DFT results

compound  symmetry  functional  surface energy [J/m2]
orthorhombic MgAl2SiP4(210) slab  Pmn21  r2SCAN meta-GGA  0.9